DFT results

compound & symmetry & functional & remark & computed band gap [eV] & experiment \\
\hline
N-niobium pentoxide & - & DD-r²SCANH with spin-orbit coupling & - & 3.69 & Nb2O5 (amorphous): band gap 3.4 eV \\
tetragonal Sr$_{15}$LaBiCr$_{15}$O$_{64}$ & P$\bar{4}$, tetragonal & DFT-r2SCAN & - & 2.06 & - \\
triclinic Cu$_{2}$SiSe$_{3}$ & P1, triclinic & DFT-HSE06 & - & 1.31 & - \\
tetragonal BeZn$_{2}$Si$_{3}$As$_{6}$ & I$\bar{4}$2d, tetragonal & DD-RSH-CAM with spin-orbit coupling & - & 1.63 & - \\
tetragonal Be$_{4}$PTe$_{2}$I & I$\bar{4}$2m, tetragonal & DFT-HSE06 & - & 2.32 & - \\
rhombohedral Li$_{2}$LuHfN$_{3}$ & R3m, rhombohedral & DFT-HSE06 & - & 2.37 & - \\
orthorhombic NaGaGeO$_{4}$ & Pna2$_{1}$, orthorhombic & DFT-HSE06 & - & 5.20 & - \\
cubic Sr$_{2}$GeO$_{4}$ (strontium orthogermanate) & Fd$\bar{3}$m, cubic & DFT-HSE06 & - & 3.06 & - \\
Ir8Zn24B & P-1 & DFT-r2SCAN & - & 0.00 & - \\
triclinic Cs$_{2}$Sb$_{2}$TeSe$_{3}$ & P$\bar{1}$, triclinic & DFT-HSE06 & - & 1.97 & - \\
Zr5O6S4 & I4/mmm & DFT-HSE06 & - & 1.89 & - \\
triclinic SrHPO$_{4}$ (strontium hydrogen phosphate) & P1, triclinic & DFT-HSE06 & - & 7.06 & - \\
rhombohedral SrMgSn$_{2}$O$_{6}$ & R3, rhombohedral & r²SCAN+rVV10 & - & 2.67 & - \\
NaTi2(PO4)3 & R-3c & DFT-HSE06 & - & 4.32 & - \\
potassium gadolinium bromide K2GdBr5 & Pnma, #62 & DFT-r2SCAN & - & 3.16 & - \\
orthorhombic Mg$_{2}$TiO$_{4}$ (magnesium orthotitanate) & Pnma, orthorhombic & DFT-HSE06 & - & 6.25 & - \\
tetragonal Ba$_{2}$Sr(O$_{2}$)$_{3}$ & I4/mmm, tetragonal & DFT-HSE06 & - & 3.98 & - \\
monoclinic Dy$_{15}$H$_{4}$O$_{15}$F$_{11}$ & Cm, monoclinic & DFT-HSE06 & 4f levels left out & 5.60 & - \\
rock-salt magnesium selenide & Fm$\bar{3}$m, cubic & HSE06 with spin-orbit coupling & - & 2.52 & MgSe (zincblende, F-43m): band gap 4.0 eV \\
pyroxene-type BiGaO$_{3}$ & - & DD-r²SCANH with spin-orbit coupling & - & 3.61 & - \\
Li2GdHfNb20O32 & P1 & DFT-r2SCAN & - & 0.39 & - \\
monoclinic ZnTiN$_{2}$ (zinc titanium nitride) & Pm, monoclinic & r²SCAN+rVV10 & - & 1.77 & - \\
monoclinic CdF$_{2}$·H$_{2}$O & P2$_{1}$, monoclinic & DFT-HSE06 & - & 5.83 & - \\
Bi4ThO12 & P-31m & DFT-HSE06 & - & 2.58 & - \\